Simulation summary

compound & space group & system & method & result \\
\hline
cubic Au$_{3}$NbTe$_{4}$ & P-43m & under biaxial strain of -2% in the (110) plane & GGA-PBEsol & energy relative to the unstrained cell 4.533 meV/atom; mean in-plane stress, positive in tension -1.250 GPa \\
tetragonal Nb$_{2}$MoRu$_{4}$Cu & P4/mmm & - & HSE & volume 14.5 Å³ per atom \\